First-principles data

compound & symmetry & case & functional & remark & result \\
\hline
Pb2ZrTiO6 & R3m & Gd on Pb's site, on the 3a site with 9 O neighbours at a mean 2.77 Å & HSE & this charge state isn't settled & distance from the Gd atom to its nearest neighbour, O (charge +1) 2.38 Å; displacement of the Gd atom from the lattice site (charge +1) 0.03 Å; distance from the Gd atom to its nearest neighbour, O (charge 0) 2.33 Å; displacement of the Gd atom from the lattice site (charge 0) 0.04 Å \\
normal spinel magnesium aluminium oxide & - & Gd on the Al site (GdAl) & DD-RSH-CAM & this charge state isn't settled & distance from the Gd atom to its nearest neighbour, O (charge +2) 2.11 Å; displacement of the Gd atom from the lattice site (charge +2) 0.40 Å \\